{"formula": "an antiparallel bilayer of WS2 on MoS2 midway between AbA BaB and AbA CbC stacking", "case": "sites lettered from the bottom, anions in capitals, strained to a common lattice", "xc": "optB86b-vdW", "remark": "not checked against measurements; sensitive to the choice of valence shells", "energy relative to AbA BaB stacking [meV per unit cell]": 20.42, "interlayer distance between facing atomic planes [Å]": 3.192}
{"formula": "gaseous OsOCl2", "case": "name: dichlorooxoosmium", "xc": "ωB97M-V without VV10//ωB97X-D3(BJ)", "remark": "not checked against measurements", "static isotropic electronic polarizability α_iso [Å^3]": 10.5}
{"formula": "indium-doped wurtzite Ga0.75Sc0.25N (8.33% of cation sites)", "case": "stress-free, single Ga32Sc12In4N48 special quasirandom structure, collective polarization reversal through the hexagonal-BN-like intermediate", "xc": "r2SCAN+rVV10", "transition-state cell volume normalized per cation site [Å^3]": 23.71, "c/a ratio in the transition-state geometry": 1.336, "computed band gap (at the transition state) [eV]": 1.85}
{"formula": "TMS-functionalized α-cristobalite SiO2(101) with 2.4 O-TMS and 2.4 OH per nm²", "case": "intact adsorbed AlMe3, surface coverage 0.61 nm⁻²", "xc": "r2SCAN on r2SCAN+rVV10 geometries", "remark": "one of several forms of this termination", "E_vac(with adsorbate) − E_vac(without adsorbate) [eV]": 0.36}
{"formula": "one In atom on free-standing graphene with a single C vacancy whose 3 rim atoms are replaced by N", "xc": "r2SCAN+rVV10", "remark": "not checked against measurements", "permeation barrier across the sheet, referenced to the landing site [eV]": 5.13}
{"formula": "ZrO2:Ti (12.5 cat%) in the monoclinic P21/c phase", "case": "film constrained in plane to the (001) net of the polar phase, biaxially strained by 0%, own lowest-energy orientation, alloy modeled by one Zr28Ti4O64 SQS", "xc": "r²SCAN", "remark": "not checked against measurements", "mean static dielectric constant at fixed strain": 23.3, "strain-clamped static relative permittivity normal to the film, longest cell axis out of plane and unique twofold axis in plane": 18.3, "average high-frequency dielectric constant ε∞": 5.11, "lowest principal static dielectric constant at constant strain": 17.7, "intermediate principal low-frequency dielectric constant at constant strain, ionic plus electronic": 25.5, "largest principal static dielectric constant at fixed strain": 26.7}
{"formula": "Ga dangling bond back-bonded to three N atoms near the interface of SiO2 on the polar faces of GaN", "case": "0.7 Å into the GaN from interface 1, the Ga face, (0001), of GaN against SiO2, total charge 0, reaction: Ga• + H2 → Ga-H + H", "xc": "r2SCAN + harmonic transition-state theory", "remark": "one path at one site in one model; the released atom ends up bonded, not free; the reactants have a lower arrangement; only H's modes are counted; no tunnelling; not checked against measurements", "forward H/D kinetic isotope effect at 125 °C": 4.6, "forward H/D kinetic isotope effect at 400 °C": 2.8}
{"formula": "the gas-phase dissociation SiH(vinyl)⁻ → SiH + C2H3⁻", "xc": "ωB97M-V//ωB97X-D3(BJ)", "remark": "not checked against measurements", "dissociation energy D_0 [eV]": 3.85}